Calculated properties

## reaction 3 AlH3(N(CH3)3)(g) + WF6(g) → W(s) + 3 AlHF2(g) + 3 N(CH3)3(g) + 3 H2(g)
ωB97M-V with measured sublimation enthalpies results
remark: this method missed its lab check
reaction enthalpy at 298 K: -4.68 eV

## alpha-Ga₂O₃ (#167), S_O
HSE06 results
remark: a charge may not be stable; the host's gap may be too narrow
transition level above valence band (+5/+4): 1.44 eV
transition level below conduction band (+5/+4): 3.20 eV

## V substituted at the Ta position in non-crystalline Ta₅₀C₂₅N₂₅, site-averaged
RPBE on r²SCAN geometries results
remark: not checked against measurements; a learned potential made the glass; sites were chosen for an easy hop of the host's atom
binding energy to a neighbouring Ta vacancy (positive if they attract): -0.23 eV
barrier to hop into a neighbouring Ta vacancy: 0.85 eV
activation energy of the vacancy hop relative to Ta's own (barrier difference less binding): -0.17 eV

## HfO2 (Pca21), Sr on Hf's site next to Y on Hf's site, charge 0, spin 1/2, about C1 symmetry
r²SCAN on HSE06 geometries results
remark: a lower, rearranged state exists; the electron may be partly the host's own
net spin on all the Hf atoms: -0.04 electrons
net spin on all the O atoms: 1.04 electrons
net spin on all the Sr atoms: 0.00 electrons
net spin on all the Y atoms: 0.00 electrons

## WS₂, lattice S atom given an initial recoil energy, 2H, bonded to 3 W, 150-atom periodic cell, 0 K, lattice optimised with r2SCAN+rVV10, four-index PKA direction [-0.18 -0.82 1 0.12], 50° from the closest bond, path 0.8 Å from the W atom lying 3.9 Å ahead
r²SCAN molecular dynamics results
remark: not checked against measurements; from the kinematics of one head-on collision with a free atom
minimum H ion energy to give the threshold recoil (for any lasting damage): 96.4 eV
minimum He ion energy to give the threshold recoil (for any lasting damage): 28.9 eV
minimum B ion energy to give the threshold recoil (for any lasting damage): 15.1 eV
minimum F ion energy to give the threshold recoil (for any lasting damage): 12.2 eV
minimum Ar ion energy to give the threshold recoil (for any lasting damage): 11.5 eV
minimum As ion energy to give the threshold recoil (for any lasting damage): 13.6 eV

## (101) surface of α-cristobalite SiO₂ with a single-silanol density of 4.9 nm⁻², etch step (*O)SiF2(CH3) + HF(g) → *OH + SiF3(CH3)(g) (HF breaking the last Si-O back bond), cell area 1.63 nm²
HSE06-D3(BJ)//r²SCAN+rVV10 results
calculated gap of the thin slab with its surface states (before the step): 7.76 eV
highest occupied level of the slab (before the step, relative to vacuum): -9.04 eV
lowest unoccupied level of the slab (before the step, relative to vacuum): -1.28 eV
calculated gap of the thin slab with its surface states (at the transition state): 7.79 eV
calculated gap of the thin slab with its surface states (after the step, with any gaseous product gone): 7.75 eV
highest occupied level of the slab (after the step, with any gaseous product gone, relative to vacuum): -9.19 eV

## reaction Al(CH₃)₃* → Al(CH₃)₂* + CH₃* on Al/Ir-terminated IrAl(110) precovered with 7.8 Cl per nm², supercell area of 1.02 nm²
harmonic transition-state theory on r²SCAN+rVV10//rev-vdW-DF2 results
remark: the same calculation in rev-vdW-DF2 missed its lab check on clean surfaces' barriers; the layer rearranges into a higher form than its reference, and a lower one may exist; it may split as it lands; only an estimate, as no saddle converged
log10 of the forward rate constant in s⁻¹ (200 °C): 8.4
log10 of the forward rate constant in s⁻¹ (300 °C): 9.2
log10 of the forward rate constant in s⁻¹ (400 °C): 9.8

## amorphous In-Ga oxide (In:Ga = 1:1), O atom (bonded to 2 In and 2 Ga at 1.90 to 2.34 Å), defect-free, quenched sample 6
r2SCAN results
remark: such values missed their lab check; a learned potential made the glass
quadrupole coupling C_Q of ¹⁷O: 4.51 MHz
field-gradient asymmetry η: 0.59

## the gas-phase abstraction RuF5 + GeH3 → RuF4 + GeH3F
collision theory for hard spheres 5 Å across results
remark: not checked against measurements; no saddle was found, and the real rate may be far lower; one step's saddle wasn't found in DFT
log10 of an upper bound on the rate constant in cm³ molecule⁻¹ s⁻¹ (100 °C, high-pressure limit): -9.5
log10 of an upper bound on the rate constant in cm³ molecule⁻¹ s⁻¹ (200 °C, high-pressure limit): -9.5
log10 of an upper bound on the rate constant in cm³ molecule⁻¹ s⁻¹ (300 °C, high-pressure limit): -9.4
log10 of an upper bound on the rate constant in cm³ molecule⁻¹ s⁻¹ (400 °C, high-pressure limit): -9.4

## hydroxylated (111) surface of bixbyite-type Y₂O₃ with a bridging OH coverage of 3.1 nm⁻², N atom (in C6H18N3Ti; bonded to 2 C and Ti) of the adsorbed product of the step O-H* + Ti(NMe2)4 → O-Ti(NMe2)3* + HNMe2, 0.52 nm⁻² coverage
PBEsol ΔSCF on r²SCAN+rVV10 geometries results
remark: not checked against measurements; the product may have lower forms
core-level N 1s binding-energy shift (relative to N bonded to 2 C and Ti in gaseous Ti(NMe2)4): -0.47 eV

## Zn_6 cluster on Mo(110) with a 1/2 ML (2×1) O overlayer in threefold hollows, best structure from the search, no reaction with the substrate
PBEsol results
remark: the same calculation in r2SCAN+rVV10 missed its lab check; a larger cell may hold a lower, longer shape; rests on an intact structure that is metastable against reacting with the surface; the flat form isn't level
energy to split into adsorbed clusters of 4 and 2 atoms: 0.39 eV

## gas-phase ligand-exchange reaction WBr₅ + TiCl₄ → WBr₄Cl + TiBrCl₃
transition-state theory with Eckart tunneling on PW6B95-D3(BJ)//ωB97X-D3(BJ) results
remark: not checked against measurements; overstated, as the saddle lies below the reactants; strong spin-orbit coupling is left out
log10 of the rate constant in cm³ molecule⁻¹ s⁻¹ (100 °C, high-pressure limit): -13.1
log10 of the rate constant in cm³ molecule⁻¹ s⁻¹ (200 °C, high-pressure limit): -13.7
log10 of the rate constant in cm³ molecule⁻¹ s⁻¹ (300 °C, high-pressure limit): -14.1
log10 of the rate constant in cm³ molecule⁻¹ s⁻¹ (400 °C, high-pressure limit): -14.4

## amorphous In-Ga oxide (In:Ga = 1:5), O atom (bonded to 1 In and 2 Ga; 3.16 Å from the defect) at an O vacancy holding one H (charge -1; as H on metal; the missing O was bonded to 3 Ga; nearest metals Ga at 1.9 Å, Ga at 2.1 Å, Ga at 2.2 Å, Ga at 3.2 Å and Ga at 3.3 Å)
r2SCAN results
remark: such values missed their lab check; a learned potential made the glass; metals trap two of the electrons, and in HSE06 such forms are almost never as stable as charge +1
quadrupole coupling C_Q of ¹⁷O: 4.67 MHz
field-gradient asymmetry η: 0.76

## Ge₃N₄ (#176), β-Si₃N₄ structure, (011̄0)[0001] shear, other stress components relaxed
r2SCAN results
strain energy (at 1.4% shear strain): 0.5 meV/atom
strain energy (at 3.5% shear strain): 3.3 meV/atom
strain energy (at 7% shear strain): 13.3 meV/atom
strain energy (at 10.5% shear strain): 29.6 meV/atom
strain energy (at 14% shear strain): 52.1 meV/atom
strain energy (at 17.5% shear strain): 80.3 meV/atom

## amorphous SiOₓ with x = 1.5 (modelled as Si44O66), reaction Si-Si + HCl → Si-Cl + H-Si of one molecule with one Si-Si bond, at one 2.31 Å bond picked as typical, with the attacked Si bonded to 1 O and 3 Si, and the leaving Si to 3 O and 1 Si at angles of 105°, 111° and 116° to the bond
r²SCAN on r²SCAN+rVV10 geometries results
remark: the same calculation in r2SCAN+rVV10 missed its lab check on reaction energies; the glass is a bond-switching model
reaction energy (from the free gas and the empty glass, negative if favourable): 0.38 eV

## H/Si(110) (H-capped everywhere but the reacting site), band of the Ge-P stretch of PH2 bonded to Ge (one mode per cell) at the reacting site after the step PH3(g) → PH2* + H* (at two bonded surface atoms (bare Ge and bare Ge)), 1.3 nm² surface cell
rev-vdW-DF2 results
remark: not checked against measurements; the product may have lower forms
infrared intensity (per cell, field normal to the surface): 0.7 km/mol

## fluorinated wurtzite ZnO(101̄0) with 11.9 F per nm², Cl atom (bonded to 2 Zn of the surface) of reacted ZrCl4 (split into Cl3F2Zr (with F2 from the slab, on O and Zn) and Cl (on Zn)), 0.75 nm⁻² coverage
HSE06 ΔSCF on r²SCAN+rVV10 geometries results
remark: its lab check passed, but had no case like this; the surface is metastable, as it has a lower form; other products may be lower
core-level Cl 2p3/2 binding energy (from the vacuum level of the adsorbate-free surface, calibrated to one measured line): 205.86 eV

## the reaction Ni(CH2CHCH2)(Cp)* → Ni(CH2CHCH2)* + (Cp)* on Ni-terminated δ-Ni2Si(100) (axes b < a < c) precovered with 22.9 Ni per nm², 1.05 nm² cell
harmonic transition-state theory on rev-vdW-DF2 results
remark: this method missed its lab check on clean surfaces' barriers; the program warned about an electronic state; may be too fast, as any rise to the separated fragments isn't counted
log10 of the reaction probability per collision from the gas (300 °C): 0.0

## non-crystalline SiBCN with 8 atom % H (represented by Si₂₈B₂₄N₅₄C₈H₁₀), reaction Si-C + CH3OH → Si-OCH3 + H-C of one molecule with one Si-C bond, molecule alongside but not yet reacted, at one 1.93 Å bond between the attacked Si (bonded to 3 N, 1 C) and the leaving C (bonded to 2 B, 2 Si, at 95°, 112° and 129° to the bond), selected for its low transition state
r²SCAN+rVV10 results
remark: the glass is a bond-switching model
Bader charge of the attacked Si: 2.98 e
Bader charge of the leaving C: -2.48 e
Bader charge of the molecule's O: -1.33 e
Bader charge of the transferred H: 0.65 e

## the gas-phase oxidative addition PtCl2(CO)2 + H2S → PtH(SH)Cl2(CO)2
ωB97X-D3(BJ) results
reaction entropy at 298 K and 1 bar: -136.3 J/(mol K)
zero-point contribution to the reaction enthalpy: 7.1 kJ/mol

## free-standing Hf₀.₅Zr₀.₅O₂ slab (parent phase: polar orthorhombic Pca21, orientation: (101), cation layers: 8), 1:1 replacement of O with NH on both faces, 1 per face per 37 Å² cell, Hf and Zr occupying alternate planes, polar along c
one-shot HSE06 on r²SCAN+rVV10 orbitals and geometries results
remark: not checked against measurements; includes the effect of the field from its faces' net charge; it may have no barrier to the lower form; only metastable
excess energy per surface area (mean of both faces, relative to the crystal and free NH3 and H2O at 0 K): 2.201 J/m²
energy relative to the bulk monoclinic (P21/c) phase and free NH3 and H2O at 0 K: 698.2 meV per cation

## otherwise clean InAs(001)-β2(2×4), reaction CH3* + H* → CH4(g) (recombinative desorption) at a threefold atom at the trench's edge and the dimer atom that it bears (In-CH3 and As-H), 2.96 nm² cell
r²SCAN+rVV10 results
C-H distance at the transition state (a bond that the reaction forms): 1.62 Å
In-C distance at the transition state (a bond that the reaction breaks): 2.36 Å
As-H distance at the transition state (a bond that the reaction breaks): 1.77 Å
lower bound on the transition state's imaginary frequency: 1230 cm-1

## CCHCHC adsorbed on N-precovered Ir(111) with 3.9 N atoms per nm², supercell area of 1.03 nm²
r²SCAN+rVV10//rev-vdW-DF2 results
remark: the same calculation in rev-vdW-DF2 missed its lab check on clean surfaces
formation energy (against CH4(g) and H2(g)): 5.05 eV
change in adsorption energy from the clean surface (positive if weaker): 0.97 eV

## silyl-transfer reaction PtCl₂(CO)₂ + SiHCl₃ → Pt(SiCl₃)Cl(CO)₂ + HCl in the gas phase
ωB97M-V//ωB97X-D3(BJ) results
remark: not checked against measurements
reaction enthalpy at 298 K: -39.3 kJ/mol
Gibbs energy of reaction at 100 °C and 1 bar: -30.3 kJ/mol
Gibbs energy of reaction at 200 °C and 1 bar: -27.0 kJ/mol
Gibbs energy of reaction at 300 °C and 1 bar: -23.7 kJ/mol
Gibbs energy of reaction at 400 °C and 1 bar: -20.3 kJ/mol

## clean Co(0001), surface Co atom (bonded to 9 Co, and to Cl of the adsorbate; level with the adsorbate-free surface's top heavy atom; one of 8 alike) beside reacted WCl6 (split into Cl4W (on Co) and 2 × Cl (on Co)), 1.19 nm⁻² coverage
r²SCAN ΔSCF on r²SCAN+rVV10 geometries results
remark: its lab check passed, but had no case like this; its calibration, in a metal, may not carry over; other products may be lower; about the mean of a spin-split line
core-level Co 2p3/2 binding energy (from the Fermi level, calibrated to one measured line): 778.23 eV

## bond cleavage in SiH₄* to yield SiH₃* and H* on Ru(101̄5) with an acetylacetonate adlayer of 1.8 ligands nm⁻², 1.69 nm² cell, acac: acetylacetonate
harmonic transition-state theory on optB88-vdW//rev-vdW-DF2 results
remark: the same calculation in rev-vdW-DF2 missed its lab check on clean surfaces' barriers
log10 of the backward rate constant in s⁻¹ (300 °C, per site at unit coverages): 11.1
log10 of the reaction probability per collision from the gas (300 °C, if the layer doesn't block it): 0.0

## H-passivated Ge(100)-(2×1), each dimer atom bonded to one H, reaction Ge-H* + Ti(NMe2)4 → Ge-NMe2* + TiH(NMe2)3 (ligand's swap with surface hydrogen), 1.28 nm² supercell
rev-vdW-DF2//r²SCAN+rVV10 results
remark: not checked against measurements; a lower path may exist
activation barrier (from the adsorbed state): 0.98 eV
transition-state energy (relative to the separated reactants): 0.41 eV
reverse barrier (from an intermediate): 0.15 eV
overall barrier (largest rise from any state to a later one, desorption included): 1.42 eV

## gaseous MoO2(SiCl3)(acac), acac: acetylacetonate
ωB97X-D3(BJ) results
remark: a species has a lower, rearranged form
dipole moment: 8.78 D

## monoclinic ZrO2 (P21/c), interstitial N, net spin 1 μB at charge -2 and 0 μB at charge -3
DD-r²SCAN + one-dimensional multiphonon theory with HSE06 coupling results
remark: one charge is never the lowest (negative U); the carrier changes its orbital on the way; other routes probably dominate; such values missed their lab check badly, and real capture can be far faster
direct multiphonon capture cross-section at 300 K (electron capture at charge -2): 3.4e-23 cm²

## transition state of the gas-phase ligand exchange Ni(CH2CHCH2)Cp + SiF4 → NiCpF + SiF3CH2CHCH2, elementary reaction 2 of 2 in the spin-singlet route
ωB97X-D3(BJ) results
remark: spin-contaminated
Ni-C distance (bond that the reaction breaks): 2.19 Å
Ni-C Mayer bond order (bond that the reaction breaks): 0.80
Si-F distance (bond that the reaction breaks): 3.33 Å
Si-F Mayer bond order (bond that the reaction breaks): 0.03
Ni-F distance (bond that the reaction forms): 1.82 Å
Ni-F Mayer bond order (bond that the reaction forms): 0.71

## 2H-MoS2 (P63/mmc), Se on S's site next to interstitial H, 2H polytype, at the measured lattice, charge +1, C3v symmetry, local vibrational mode: the 2nd highest of 2, a bend or wag of H across its bond to S, 2-fold degenerate
HSE06 results
harmonic wavenumber: 574 cm-1

## gaseous RhHCl3F
PBE0-D3(BJ)//ωB97X-D3(BJ) results
remark: the singlet is spin-contaminated, so the true gap may be twice this; a species has a lower, rearranged form
energy of the singlet relative to the triplet: 6.3 kJ/mol